DFT results

Calculations on Y on Hf's site next to interstitial Cu in monoclinic HfO2 (P21/c) (charge +1, spin 1/2, about C1 symmetry, nucleus: O with 1 Cu at 1.91 Å and 3 Hf at 2.13 to 2.19 Å, 1.91 Å from the atom with the most spin) with DD-PBE0 on HSE06 geometries yield a ¹⁷O isotropic hyperfine coupling constant of -32.4 MHz, an anisotropic ¹⁷O hyperfine coupling constant b (A∥ = a + 2b) of -17.2 MHz, a ¹⁷O CQ of -3.24 MHz and an integrated spin magnetization in the atom's Voronoi volume of 0.094 electrons. Calculations on a Ca atom occupying an Al lattice site next to a Zr atom occupying an Al lattice site (Ca_Al–Zr_Al) in α-Al2O3 (charge -1, spin 1/2, about C3 symmetry, nucleus: O with 2 Al at 1.81 to 1.82 Å, 1 Zr at 2.14 Å and 1 Ca at 2.29 Å, 2.14 Å from the atom with the most spin, mean of 3 alike) with DD-PBE0 on HSE06 geometries yield a ¹⁷O isotropic hyperfine coupling constant of -1.38 MHz, an anisotropic ¹⁷O hyperfine coupling constant b (A∥ = a + 2b) of -2.99 MHz, a ¹⁷O CQ of -3.53 MHz and an integrated spin magnetization in the atom's Voronoi volume of 0.033 electrons. With DD-PBE0 on HSE06 geometries, we obtain for Hf on Zr's site next to Mg on Zr's site in monoclinic ZrO2 (P21/c) (charge -1, spin 1/2, about C1 symmetry, nucleus: O with 1 Hf at 2.05 Å and 2 Zr at 2.08 to 2.21 Å, 2.68 Å from the atom with the most spin) (remark: this charge is never the stable one) a ¹⁷O isotropic hyperfine coupling constant of -11.7 MHz, an anisotropic ¹⁷O hyperfine coupling constant b (A∥ = a + 2b) of -10.2 MHz and an integrated spin magnetization in the atom's Voronoi volume of 0.058 electrons.